Simulation summary

Calculations on hexagonal close-packed palladium with PET-OMat-S (machine-learned potential) yield a total energy with respect to the body-centered cubic phase of -11.77 meV per atom.
With PET-MAD-S 1.6 (machine-learned potential), we obtain for hexagonal close-packed columbium a total energy with respect to the body-centered cubic phase of 308.7 meV per atom.
Calculations on elemental rubidium [I4/mmm] with PET-OMat-S (machine-learned potential) yield a total energy with respect to the body-centered cubic phase of 0.00 meV per atom.